Computed values

- ScYSi3Ge3 in C2/m: PET-OMat-S (machine-learned potential) B_0 79 GPa
- In3NAsSb in Imm2, S_N, site fraction 1/5: r2SCAN cell length a 4.229 Å, b 4.257 Å, c-axis length 17.53 Å, mean dopant-site bond length (CN = 4) 2.783 Å, relative variation of the volume per atom 3.758 %
- Sn3InAg12 in P4/mmm, v_Sn^{×} (site 2 of 2), vs. pure elements, 32 atoms/cell: PET-OMat-S (machine-learned potential) E_f 0.62 eV
- IrNa2O4 in C2/m: MACE-MPA-0 (machine-learned potential) (remark: without LO-TO splitting) highest phonon wavenumber at q = 0 (without LO–TO splitting) 696 1/cm
- Ir6Te3S in R3: PET-OMAD-S (machine-learned potential) volume 18.9 Å3/atom
- 4H(b)-TaSe2, Ga_Ta (site 2 of 2), site fraction 1/12: rVV10 substitutional energy 2.78 eV
- YHfIr2 in P4/mmm, Na substituting for Hf, 1 in 8: PBEsol electronic DOS in a window of about ±0.4 eV centered on the Fermi energy 0.463 states/eV per atom
- HgRbF2Br (110) in P2_1/m, 11.7 Å thin film: PBEsol surface energy per unit area 0.11 J/m2
- DyAgSn in P63mc, (10-10) surface, 4.1 Å film: CHGNet 0.3.0 (machine-learned potential) surface energy per unit area 0.70 J/m2
- WVTiSi6 in P2, Va_W^{×}, vs. pure elements, 36 atoms/cell: HSE06 (remark: doubtful: it includes the strain energy of another functional's geometry) E_f 3.42 eV
- Ni2Pt3Pd2 in Fmm2: PBEsol volume 13.6 Å3/atom
- B2PSb in R3m, F_i^{×}, 32-atom simulation cell: r2SCAN+D3(BJ) (remark: doubtful: the moment doesn't fit the electron count, so bands are partly filled on this k-mesh) net μ_spin per cell 0.778 Bohr magnetons, maximum local spin moment 0.073 Bohr magnetons